First-principles data

Compound; Symmetry; Functional; Result
YIrAs; I41md, #109; r2SCAN; "As 4p electron count per atom (filled states) 3.7; occupied As 4p band center relative to the Fermi level -4.19 eV"
SrGe2P2; P42mc, #105; r2SCAN; "Ge 4s electron count per atom (filled states) 1.3; mean energy of the filled germanium 4s states measured from the valence band edge -9.51 eV; Ge 4p electron count per atom (filled states) 2.6; P 3p electron count per atom (filled states) 4.1; mean energy of the filled phosphorus 3p states measured from the valence band edge -2.74 eV"